Calculated properties

r2SCAN+rVV10 run on bare m-ZrO2(-111) surface, surface Zr atom (bonded to 6 O, and to Cl of the adsorbate; 1.3 Å below the adsorbate-free surface's top heavy atom; one of 4 alike) beside reacted PCl3 (split into Cl2P (on O and Zr) and Cl (on Zr)), coverage 0.75 per nm² (remark: other products may be lower) finished: shortest bond length Zr-O = 2.05 Å, longest bond length Zr-O = 2.21 Å, bond length Zr-Cl (to the adsorbate) = 2.65 Å